According to r²SCAN, the Sr-Ir-Ga compound SrIr₂Ga₃ (Cmcm) has a quadrupole coupling size (Ir) of 426 MHz and a highest NQR line (Ir) of 213 MHz.